Relaxed structures from a DFT study of HfCp2Me2 adsorbed on Si(100)-(2×1), with one OH and one H on each dimer, and every OH on the same side of the row

They can include metastable forms and reference structures, such as a clean host or a free molecule. Learned potentials proposed many of the starting structures, and made any amorphous part.

A slab (C12H40HfO4Si56), relaxed in r2SCAN+rVV10 with the first 32 atoms held:
113
Lattice="10.8715 0 0 0 10.8715 0 0 0 32" pbc="T T F"
H 0.806 0.806 5.006
H 6.239 0.804 5
H 1.912 1.912 5.006
H 7.35 1.914 5
H 3.524 3.524 5.006
H 8.957 3.522 5
H 4.63 4.63 5.006
H 10.068 4.632 5
H 0.804 6.239 5
H 6.242 6.242 5.006
H 7.348 7.348 5.006
H 1.914 7.35 5
H 3.522 8.957 5
H 8.959 8.959 5.006
H 4.632 10.068 5
H 10.066 10.066 5.006
Si 0 0 5.928
Si 5.436 0 5.928
Si 2.718 2.718 5.928
Si 8.154 2.718 5.928
Si 0 5.436 5.928
Si 5.436 5.436 5.928
Si 2.718 8.154 5.928
Si 8.154 8.154 5.928
Si 4.077 1.359 7.287
Si 9.513 1.359 7.287
Si 1.359 4.077 7.287
Si 6.795 4.077 7.287
Si 4.077 6.795 7.287
Si 9.513 6.795 7.287
Si 1.359 9.513 7.287
Si 6.795 9.513 7.287
Si 8.128 0.022 8.642
Si 5.451 2.691 8.646
Si 10.851 2.743 8.643
Si 8.182 5.421 8.645
Si 2.694 5.455 8.644
Si 0.015 8.126 8.645
Si 5.417 8.179 8.642
Si 2.746 10.857 8.644
Si 1.369 1.373 9.921
Si 4.064 4.067 9.927
Si 6.808 6.81 9.921
Si 9.495 9.502 9.921
Si 6.793 1.356 10.082
Si 9.522 4.084 10.081
Si 1.349 6.781 10.079
Si 4.088 9.521 10.076
Si 5.467 5.413 11.203
Si 0.019 10.848 11.199
Si 2.703 2.729 11.282
Si 8.144 8.164 11.283
Si 2.726 8.144 11.44
Si 8.162 2.719 11.461
Si 0.003 5.425 11.508
Si 5.449 10.866 11.497
Si 4.173 6.715 12.642
Si 9.601 1.269 12.658
Si 4.013 1.423 12.732
Si 6.742 4.146 12.717
Si 9.437 6.859 12.747
Si 1.292 9.555 12.685
Si 1.418 4.011 12.816
Si 6.862 9.457 12.808
Si 2.214 0.462 13.902
Si 4.936 3.237 13.913
Si 3.26 4.982 13.943
Si 10.387 8.652 13.934
Si 0.479 2.146 13.959
Si 7.636 5.939 13.959
Si 5.894 7.629 13.964
Si 8.708 10.394 13.96
H 2.554 0.037 15.29
H 5.302 2.892 15.318
H 10.783 8.306 15.333
H 7.994 5.549 15.357
O 8.391 0.051 15.506
O 10.728 2.331 15.498
O 2.95 5.516 15.49
O 5.286 7.887 15.49
H 3.458 6.301 15.734
H 5.091 0.35 15.804
H 9.027 0.712 15.815
H 5.335 8.782 15.865
H 2.942 2.334 16.095
H 0.478 2.556 16.202
H 7.224 2.055 16.392
C 5.106 10.836 16.83
H 4.281 10.122 16.94
H 6.066 10.333 16.987
C 2.849 2.316 17.171
H 5.995 4.253 17.31
C 7.053 2.301 17.428
H 2.09 0.259 17.582
H 3.557 4.338 17.735
C 6.383 3.445 17.913
C 2.412 1.218 17.957
C 3.205 3.368 18.043
Hf 4.882 1.526 18.45
H 7.893 0.537 18.486
C 7.408 1.5 18.537
C 2.506 1.593 19.312
C 6.327 3.353 19.327
C 3.01 2.915 19.368
C 6.969 2.153 19.71
H 4.106 10.147 19.94
H 5.884 4.078 19.992
C 4.9 0.013 20.102
H 5.853 10.348 20.121
H 2.255 0.976 20.16
H 3.19 3.486 20.267
H 7.077 1.785 20.718
H 4.746 0.428 21.104

A slab (C12H40HfO4Si56), relaxed in r2SCAN+rVV10 with the first 32 atoms held:
113
Lattice="10.8715 0 0 0 10.8715 0 0 0 32" pbc="T T F"
H 0.806 0.806 5.006
H 6.239 0.804 5
H 1.912 1.912 5.006
H 7.35 1.914 5
H 3.524 3.524 5.006
H 8.957 3.522 5
H 4.63 4.63 5.006
H 10.068 4.632 5
H 0.804 6.239 5
H 6.242 6.242 5.006
H 7.348 7.348 5.006
H 1.914 7.35 5
H 3.522 8.957 5
H 8.959 8.959 5.006
H 4.632 10.068 5
H 10.066 10.066 5.006
Si 0 0 5.928
Si 5.436 0 5.928
Si 2.718 2.718 5.928
Si 8.154 2.718 5.928
Si 0 5.436 5.928
Si 5.436 5.436 5.928
Si 2.718 8.154 5.928
Si 8.154 8.154 5.928
Si 4.077 1.359 7.287
Si 9.513 1.359 7.287
Si 1.359 4.077 7.287
Si 6.795 4.077 7.287
Si 4.077 6.795 7.287
Si 9.513 6.795 7.287
Si 1.359 9.513 7.287
Si 6.795 9.513 7.287
Si 8.132 0.024 8.645
Si 5.462 2.695 8.643
Si 10.847 2.741 8.643
Si 8.174 5.414 8.643
Si 2.696 5.458 8.643
Si 0.02 8.136 8.646
Si 5.414 8.176 8.643
Si 2.74 10.849 8.642
Si 1.353 1.355 9.916
Si 4.082 4.078 9.918
Si 6.793 6.794 9.924
Si 9.508 9.516 9.93
Si 6.8 1.361 10.084
Si 9.508 4.075 10.079
Si 1.36 6.798 10.076
Si 4.08 9.515 10.077
Si 2.731 2.701 11.222
Si 5.445 5.426 11.248
Si 8.158 8.142 11.246
Si 0.004 10.869 11.249
Si 8.161 2.715 11.491
Si 10.87 5.435 11.466
Si 2.726 8.152 11.473
Si 5.447 10.865 11.477
Si 9.596 1.293 12.748
Si 4.011 1.419 12.717
Si 1.435 3.997 12.686
Si 6.733 4.146 12.742
Si 4.154 6.726 12.724
Si 9.45 6.856 12.731
Si 6.874 9.437 12.732
Si 1.297 9.575 12.722
Si 2.221 0.496 13.931
Si 4.915 3.226 13.922
Si 3.197 4.934 13.924
Si 10.383 8.646 13.938
Si 0.529 2.227 13.953
Si 7.653 5.946 13.952
Si 5.928 7.655 13.967
Si 8.674 10.355 13.953
H 2.593 0.114 15.326
H 5.247 2.851 15.329
H 10.749 8.281 15.34
O 2.622 5.287 15.45
H 8.033 5.578 15.351
O 0.107 2.668 15.498
O 5.368 8.012 15.49
O 8.207 10.695 15.508
H 0.535 3.461 15.837
H 8.406 0.703 15.857
H 5.723 0.488 16.041
H 3.175 5.853 15.999
H 5.824 8.686 16.005
H 7.499 2.478 16.072
H 5.983 4.9 16.715
C 5.49 0.403 17.092
C 7.79 2.57 17.126
H 3.452 1.283 17.233
H 8.323 3.521 17.215
H 3.621 3.743 17.252
H 8.52 1.783 17.364
C 4.304 0.838 17.723
C 5.602 4.653 17.695
H 7.34 10.36 17.919
C 4.367 4.025 17.977
C 6.345 10.742 18.088
Hf 6.101 2.347 18.598
C 6.277 4.859 18.917
H 7.265 5.278 19.03
C 4.426 0.576 19.111
C 5.683 10.84 19.331
C 4.28 3.851 19.383
H 3.68 0.783 19.864
H 3.45 3.412 19.916
C 5.459 4.373 19.96
H 8.117 1.289 20.253
H 6.078 10.529 20.285
C 7.442 2.142 20.382
H 8.058 3.041 20.497
H 5.706 4.372 21.01
H 6.92 1.992 21.333
